Within DFT-PBEsol, the (110) surface of YScInN3 in I4mm (7.0 Å film) is found to have an E_vac − E_CBM of 2.87 eV. The (100) surface of Sc3Al2N5 in C2/m (8.8 Å film) was studied in DFT-PBE, where its E_vac − E_CBM equals 2.75 eV. Within PBE+D3, the (010) surface plane of orthorhombic In3AsSb2 in Imm2 (6.9 Å film) is found to have an E_vac − E_CBM of 4.26 eV. Within DFT-HSE06, a sheet of Ga3TeSe2 (remark: doubtful: the run may have ended in a false, metastable or unconverged electronic or spin state) is found to have an E_vac − E_CBM of 3.69 eV.